compound, space group, case, method, remark, result
amorphous 3:1:2 indium-gallium-zinc oxide, -, "O atom (of a hydroxyl; neighbours Zn at 2.02 Å (which has 4 O), In at 2.24 Å (5 O); H at 0.985 Å; 0.98 Å from the defect) at interstitial H (charge -1; as a hydroxyl; nearest metals Zn at 2.4 Å, Zn at 2.4 Å, Zn at 2.6 Å, In at 2.6 Å and In at 2.7 Å)", r2SCAN, "such values missed their lab check; a learned potential made the glass; it may ionize in a larger cell; metals trap two of the electrons, and in HSE06 such forms are almost never as stable as charge +1; the sign means little, as η is near 1", ¹⁷O NMR quadrupolar coupling parameter C_Q -5.06 MHz; quadrupolar asymmetry 0.88
amorphous 5:1:3 indium-gallium-zinc oxide, -, "O atom (bonded to 4 In; 2.93 Å from the defect) at an O vacancy holding one H (charge +1; as H on metal; the missing O was bonded to 3 In and 1 Zn; nearest metals In at 2.0 Å, In at 2.2 Å, Zn at 2.2 Å, In at 2.7 Å and In at 3.5 Å)", LAK on r²SCAN geometries, such values missed their lab check; a learned potential made the glass, ¹⁷O NMR quadrupolar coupling parameter C_Q 2.96 MHz
tetragonal (P42/nmc) ZrO2 with Ga on 12.5% of the cation sites and compensating vacancies on 3.12% of the O sites, -, "clamped to the polar phase's (111) plane at -2% biaxial strain, in its own lowest orientation, one quasi-random Zr28Ga4O62 cell", r2SCAN, "not checked against measurements; the tetragonal cell is distorted, and is tetragonal only on average", shortest cell edge in the pseudocubic setting 5.065 Å; bpc (apc ≤ bpc ≤ cpc) 5.103 Å; largest pseudocubic lattice parameter 5.167 Å
alpha-quartz silicon dioxide, P3221, "B_Si-Mg_Si pair, charge 0, spin 1/2, about C1 symmetry, nucleus: B with 3 O at 1.35 to 1.38 Å, part of the defect, 3.04 Å from the atom with the most spin", PBEsol on HSE06 geometries, -, isotropic hyperfine parameter a for ¹¹B -0.12 MHz; b(¹¹B) (A∥ = a + 2b) 0.67 MHz; CQ(¹¹B) 3.00 MHz; atomic spin population (Voronoi partitioning) 0.001 electrons
monoclinic HfZrO4 (hafnium zirconate), Pc, "Cr_Hf defect, atomically ordered alloy, global-minimum geometry for each charge state q", r2SCAN, the supercell may bias an open shell's anisotropy; not checked against measurements, "strain derivative of the formation energy in charge state 0 under tensile biaxial strain in the (001) plane 32 meV/%; strain coefficient of the formation energy for uniaxial stress along [100], tension positive, charge state q = 0 -26 meV/%"
gas-phase ligand exchange between Rh(CH2CHCH2)3 and Si2H6 to form RhH(CH2CHCH2)2 and CH2CHCH2SiH2SiH3, -, -, ωB97X-D3(BJ), -, entropy change from separated reactants to the transition state on the singlet potential energy surface at 298 K and 1 bar -165.1 J/(mol K); zero-point energy of the singlet transition state relative to the separated reactants 3.8 kJ/mol
PtSe2 monolayer on a polar single-layer CuInP2Se6 substrate, -, "√3×√3 PtSe2 on the Cu side of the 1×1 polar layer, rotated 30°, polar layer strained to match and polarized toward the interface", rev-vdW-DF2 with spin-orbit coupling, not checked against measurements, valence band maximum relative to the vacuum above (at Γ in the supercell's folded zone) -5.687 eV; wavefunction weight on layer 1 from the bottom at the valence band edge Ev 12 %; wavefunction weight on layer 2 from the bottom at the valence band edge Ev 88 %; conduction band minimum at the supercell Γ point relative to the vacuum level above -4.756 eV; layer-projected weight of the conduction band minimum (CBM) on layer 1 from the bottom 93 %; layer-projected weight of the conduction band minimum (CBM) on layer 2 from the bottom 7 %
low-density amorphous InGaZnO4 (4.75 g/cm³), -, "O atom (bonded to 2 In and 1 Ga at 1.82 to 2.11 Å) (the lower in coupling of 2 such), no defects, quench #5", r2SCAN, such values missed their lab check; a learned potential made the glass, ¹⁷O NMR quadrupolar coupling parameter C_Q 3.82 MHz; quadrupolar asymmetry 0.64
Si–O bond cleavage in Si(OH)F2-OSi(OH)3 (SiO2 cluster model) by HF2⁻ and NH4⁺ in aqueous solution, -, "associative mechanism, not the lowest pathway located, 3 additional explicit waters, preformed etchant complex at 1 mol/L", LC-ωPBE-D3(BJ)/SMD//B3LYP-D4, this method missed its lab check, Gibbs free energy of activation ΔG‡ at 25 °C for the greatest climb from the reactants or any previously reached minimum 38.1 kJ/mol
CH3C(C)CHCCH3 on Ru(0001), -, -, RPBE//rev-vdW-DF2, the same calculation in rev-vdW-DF2 missed its lab check, formation energy relative to CH4(g) and H2(g) 6.29 eV
"Mo(110), with half a layer of O in threefold hollows (2×1)", -, "surface O atom (bonded to 3 Mo, and to Mo of the adsorbate; level with the adsorbate-free surface's top heavy atom; one of 2 alike) beside reacted MoOCl4 (split into Cl3MoO (on Mo and O) and Cl (on Mo)), coverage 0.89 per nm²", r²SCAN+rVV10, other products may be lower, minimum bond distance r_min(O–Mo) 2.03 Å; largest bond length d(O–Mo) 2.15 Å; d(O–Mo_ads) 2.35 Å
amorphous 4:1:1 indium-gallium-zinc oxide, -, "In atom (bonded to 6 O; 2.79 Å from the defect) at interstitial H (charge -1; as a hydroxyl; nearest metals In at 2.6 Å, In at 2.6 Å, Zn at 2.7 Å, In at 2.8 Å and In at 2.8 Å)", HSE06 on r²SCAN geometries, "such values missed their lab check, which had only other elements; a learned potential made the glass; metals trap two of the electrons, and in HSE06 such forms are almost never as stable as charge +1", quadrupole coupling constant C_Q of ¹¹⁵In -118 MHz
alpha-gallia, R-3c, In_Ga defect, r2SCAN, -, "net atomic charge of In from Bader analysis, defect charge state 0 1.99 e"
"aqueous conversion of [Ga(CH3N5)(OH)2(H2O)3]⁺ (octahedral, singlet, ligand bound by 1 ring N, protonated at ring N) to [Ga(CH3N5)(OH)2(H2O)2]⁺ (trigonal bipyramidal, singlet, ligand bound by 1 ring N, protonated at ring N)", -, "balanced by liquid water; ligand, in any protonation state: 5-aminotetrazolate", r²SCAN-D4/SMD//B3LYP-D4 with no outer waters, not checked against measurements, ΔG⦵ at 25 °C -8.0 kJ/mol
borophosphosilicate glass with three B and two P to 14 Si (modelled as Si28B6P4O75), -, "reaction P=O + HF → P(F)-OH of one molecule with one P=O bond, at one 1.45 Å bond picked as typical, with the attacked P bonded to O at 1.45, O at 1.57, O at 1.57 and O at 1.58 Å, and the double bond's O to P at 1.45 Å, the 1st of 2 such", r²SCAN on r²SCAN+rVV10 geometries, not checked against measurements; the glass is a bond-switching model, initial-state energy (molecule next to the bond) referenced to the free gas and the bare glass -0.56 eV
pristine α-Al2O3(0001), -, "Ru atom (bonded to 10 C, and to Al of the surface) of intact adsorbed Ru(EtCp)2, surface coverage 0.73 nm⁻²", PBEsol ΔSCF on r²SCAN+rVV10 geometries, "its lab check passed, but had no case like this; its calibration, in a metal, may not carry over; less sure for a transition metal in a compound", "Ru 3d5/2 BE (vs. E_vac of the adsorbate-free surface, one-point calibration to experiment) 286.06 eV"
gaseous NiH2⁻, -, "doublet, anion of: nickel dihydride", ωB97X-D3(BJ), -, ZPVE 0.272 eV
fluorine substituting for oxygen in amorphous gallium zinc oxide with Ga:Zn = 1:1, -, "O position with first-shell Ga at 1.83, 1.84 Å and Zn at 1.98 Å in the undefected host, EF at the CB minimum, (1/2)F2 and (1/2)O2 as energy references", HISS, a learned potential made the glass; not checked against measurements; one site in one model, "defect formation energy, q = +1 1.03 eV; defect formation energy, q = -1 0.58 eV"
amorphous ZrO2, -, "reaction Zr-O + H2 → Zr-H + H-O of one molecule with one Zr-O bond, at one 2.13 Å bond picked as typical, with the attacked Zr bonded to 6 O, and the leaving O to 3 Zr at angles of 110° and 143° to the bond, at the transition state", r²SCAN+rVV10, a learned potential made the glass; other bonds change too; the attacked bond doesn't fully break, atoms-in-molecules (AIM) charge on the Zr undergoing attack 2.60 e; q_Bader(leaving O) -1.28 e; net atomic charge of the molecule's attacking H from Bader analysis -0.42 e; atoms-in-molecules (AIM) net charge of the transferred hydrogen 0.42 e
Si dangling bond back-bonded to three N atoms near the interface of Si3N4 on the polar faces of GaN, -, "1.0 Å into the amorphous Si3N4 from interface 2, the N face, (000-1), of GaN against Si3N4, total charge 0, reaction: Si-H + HF → Si-F + H2", HSE06, one path at one site in one model; not checked against measurements, ΔE‡ (forward) 2.04 eV; reverse barrier 1.80 eV; ΔE_rxn 0.24 eV
gaseous HfF4(NMe3)⁻, -, "doublet, anion of: tetrafluoro(trimethylamine)hafnium", ωB97X-D3(BJ), the ion is at best metastable, ZPVE 3.553 eV
SiO2 on Si(001) (model 4), -, Si atom (bonded to 4 O at 1.60 to 1.62 Å; 6.1 Å into the amorphous SiO2 from the interface) in a stack, PBEsol ΔSCF on HSE06 geometries, atoms' shifts narrowly missed their lab check; one small model of the interface; the frozen core made Si's shifts 12% too large in test molecules; includes this model's interface dipole, "ΔEB(Si 2p) referenced to the average line position inside the silicon 3.97 eV; Si 2p binding energy shift without final-state screening, measured from the average line inside the silicon 1.58 eV; Si 2p binding-energy shift due to final-state effects (reference: average line inside the silicon) 2.39 eV"
"OH/NH-terminated β-Si3N4(0001) (6.0 and 6.0 nm⁻², respectively)", -, "recoil ejection of NH from the surface, 11.47 eV of recoil energy imparted along the outward normal to the entire NH moiety, attached via 2 N–Si bonds with its N lying 1.35 Å beneath the topmost atom, 1.50 nm² simulation cell, 0 K, single run", r²SCAN molecular dynamics, -, kinetic energy of NH along the surface normal at t = 59.51 fs 0.85 eV; kinetic energy of NH along the surface normal at t = 74.95 fs 0.73 eV; kinetic energy of NH along the surface normal at t = 91.82 fs 0.68 eV
the gas-phase reaction Al(N(CH3)2)2(iPr-amd) → Al(N(CH3)2)(iPr-amd) + N(CH3)2, -, "iPr-amd: N,N'-diisopropylacetamidinate", a collision-limit estimate on ωB97M-V//PBE0-D3(BJ) with Lindemann falloff, not checked against measurements, upper-limit log10 k (k in s⁻¹) at 300 °C with 100 Pa of N2 as bath gas -17.0
4H-SiC, P63mc, "vacancy of Si, 4H polytype, charge -2, spin 1, on the quasi-cubic site of Si, about Cs symmetry, nucleus: C with 4 Si at 1.88 to 1.89 Å, 3.13 Å from the atom with the most spin", HSE06, not fully relaxed, A(¹³C) principal value (smallest in magnitude) -8.76 MHz; intermediate-magnitude principal value of the ¹³C hyperfine tensor -8.80 MHz; principal ¹³C hyperfine coupling constant of largest magnitude -11.8 MHz; core contribution to A_iso(¹³C) -3.12 MHz
cubic NiAl (nickel monoaluminide), Pm-3m, "Ga substituting for Al at the (112) antiphase boundary, displacement vector 1/2[11-1]", r2SCAN, -, "QTAIM charge of Ga in the site adjacent to the fault plane -0.12 e; d_min(Ga–X) at the site nearest the fault plane, X = any neighboring atom 2.419 Å; Bader charge on Ga in the bulk-like region far from the fault 0.18 e; nearest-neighbor distance of Ga far from the fault 2.482 Å; defect relaxation volume away from the fault, in the bulk-like region 0.3 Å3"
the gas-phase dissociative electron attachment e⁻ + SnMe3Cl → SnMe3 + Cl⁻, -, -, B2GP-PLYP-D3(BJ)//ωB97X-D3(BJ), not checked against measurements, "Eth (thermochemical, 0 K) 0.73 eV"
Si-terminated IrSi(011) surface with adsorbed H atoms (lattice axes b < a < c), -, periodic surface cell of 1.57 square nanometres, optB88-vdW//rev-vdW-DF2, not checked against measurements; the thin slab's top layer has slid, "E_f per adsorbate at 15.3 nm⁻² (average, referenced to H2(g)) -0.36 eV"
"P42/nmc HfO2 containing 6.25 cation% La, compensating O vacancies on 1.56% and further uncompensated O vacancies on 3.12% of the O sites", -, "zero external stress, random alloy modelled by one Hf30La2O61 SQS", HSE06, "not checked against measurements; the tetragonal cell is distorted, and is tetragonal only on average", mean optical dielectric constant 4.71
hexagonal Cu5Ca, P6/mmm, crystal structure from r2SCAN, r²SCAN + Boltzmann transport with a constant mean free path, not checked against measurements, "Δρ⊥/ρ0 (orbital, averaged over three axes, Bλ = 100 T·nm) 3.0 %; Δρ⊥/ρ0 (orbital, averaged over three axes, Bλ = 1000 T·nm) 56 %; longitudinal orbital MR (three-axis average, field × mean free path = 100 T nm) 1.4 %; longitudinal orbital MR (three-axis average, field × mean free path = 1000 T nm) 23 %"
AlCl3 adsorbed on AlN(0001) with NH2 on 3/4 of the top Al atoms and NH3 on the remaining 1/4, -, "not dissociated, surface concentration 1.00E14 cm-2", r²SCAN+rVV10, the slab has an unscreened polarization field, distortion energy of the surface on adsorption 2.67 eV; adsorbate preparation energy 3.32 eV; interaction energy between the deformed adsorbate and the deformed surface -8.51 eV; nonlocal dispersion contribution to the adsorption energy -0.42 eV; ZPE change on adsorption 0.03 eV; maximum harmonic frequency of the adsorbate 392 1/cm
isolated GeO2(001) slab of 2 cation planes built from the α-PbO2-like Pbcn phase, -, "indexed with a = 4.3 Å, b = 5.3 Å, c = 4.8 Å, no adsorbates", LDA on r²SCAN+rVV10 geometries, "not checked against measurements; the film left that phase as it relaxed, and what it became depends on the search", "surface excess energy per unit area relative to the parent crystal, averaged over both sides 1.196 J/m^2; energy relative to bulk rutile (P42/mnm) 946.5 meV per cation; size of the vacuum-level shift from one face to the other 0.00 eV"